Computed values

We ran DFT-PBE on Mg2ScBiO6 (P4/mmm) and found that its formation energy per atom is -1.7 eV/atom.
We ran PBE+U on Li2MgV3O8 (P31c) and found that its formation energy per atom is -2.6 eV/atom.
We ran MACE-MPA-0 (machine-learned potential) on Hf2GeSiO8 (Cmm2) and found that its formation energy per atom is -2.9 eV/atom.
When Ga3Ge2 (R-3m) is calculated with rVV10, the formation energy per atom is 0.1 eV/atom.
We ran DFT-PBE on LiAgF2 (P4/mmm) and found that its formation energy per atom is -1.8 eV/atom.
When WPtS2Te2 (P-6m2) is calculated with DFT-PBE (remark: doubtful: it includes the strain energy of another functional's geometry), the formation energy per atom is 0.1 eV/atom.
We ran MS2 on Ag2CuSn (Pmn21) (remark: doubtful: it includes the strain energy of another functional's geometry) and found that its formation energy per atom is 0.0 eV/atom.
We ran PBE+U on RbV3Ge2O9 (P63/mmc) and found that its formation energy per atom is -2.4 eV/atom.
When AgNiPdSn (Amm2) is calculated with DFT-PBEsol, the formation energy per atom is -0.2 eV/atom.
When Cd5S4Se (R3m) is calculated with PET-OMat-S (machine-learned potential), the formation energy per atom is -0.6 eV/atom.
We ran DFT-PBEsol on Zn6SSe3Te2 (P3m1) and found that its formation energy per atom is -0.6 eV/atom.
We ran LAK on WMo (R-3m) (remark: doubtful: it includes the strain energy of another functional's geometry) and found that its formation energy per atom is 0.5 eV/atom.
We ran DFT-PBEsol on Pb2HgI6 (P3m1) (remark: doubtful: it includes the strain energy of another functional's geometry) and found that its formation energy per atom is -0.7 eV/atom.
We ran DFT-PBE on Ca3Ti2SnO9 (Cm) and found that its formation energy per atom is -2.8 eV/atom.
When hexagonal GaTe (P63/mmc) is calculated with DFT (LDA), the formation energy per atom is -0.3 eV/atom. As measured, GaTe (C2/m) has a formation enthalpy of -78.8 kJ/mol (298 K, calorimetry).
When GeSiN2O (Cc) is calculated with DFT-r2SCAN, the formation energy per atom is -1.3 eV/atom.
We ran RPBE on Lu3Ru2 (P63/m) (remark: doubtful: it includes the strain energy of another functional's geometry) and found that its formation energy per atom is -0.3 eV/atom.
When Li2FeRh2C2 (Pbam) is calculated with DFT-PBE, the formation energy per atom is 0.1 eV/atom.
We ran DFT-PBE on ZrTiGe2 (Pmmn) and found that its formation energy per atom is -0.5 eV/atom.
We ran DFT-PBE on Li2ScTaCo4 (R-3m) and found that its formation energy per atom is 0.0 eV/atom.
When Hf3TiAl2C2 (P3m1) is calculated with DFT-PBE (remark: doubtful: it includes the strain energy of another functional's geometry), the formation energy per atom is -0.7 eV/atom.
We ran DFT-PBEsol on AgAu (R-3m) and found that its formation energy per atom is 0.0 eV/atom. As measured, Ag0.5Au0.5 (alloy, Fm-3m) has a formation enthalpy of -0.95 kcal/mol (solid solution).
When CaCu5-type LaNi5 is calculated with DFT-PBEsol, the formation energy per atom is -0.3 eV/atom. In the lab, LaNi5 (P6/mmm) shows a formation enthalpy of -158.9 kJ/mol (CaCu5 type).
When MnFeCoAl (F-43m) is calculated with DFT-PBEsol, the formation energy per atom is -0.3 eV/atom.
When AsNbO4 (Cmmm) is calculated with DFT (LDA), the formation energy per atom is -2.2 eV/atom.
We ran PBE+D3(BJ) on SiS2 (P42/nmc) and found that its formation energy per atom is -0.7 eV/atom. Experimentally, SiS2 (Ibam) has a formation enthalpy of -250.6 kJ/mol (298 K).
We ran PET-OMat-S (machine-learned potential) on Zn4SSe2Te (Aem2) and found that its formation energy per atom is -0.7 eV/atom.
When TiTaC (P3m1) is calculated with RPBE (remark: doubtful: it includes the strain energy of another functional's geometry), the formation energy per atom is -0.6 eV/atom.
We ran optB88-vdW on HfTiSi3Ge (Cm) (remark: doubtful: it includes the strain energy of another functional's geometry) and found that its formation energy per atom is -0.4 eV/atom.
We ran MACE-MPA-0 (machine-learned potential) on TaNb3As2P2 (Cm) and found that its formation energy per atom is -0.8 eV/atom.
When Al2B2N3As (P3m1) is calculated with PET-OMAD-S (machine-learned potential) (remark: doubtful: it includes the strain energy of another functional's geometry), the formation energy per atom is -0.7 eV/atom.
When ZnSiN2 (P-6m2) is calculated with MACE-MPA-0 (machine-learned potential), the formation energy per atom is -0.1 eV/atom.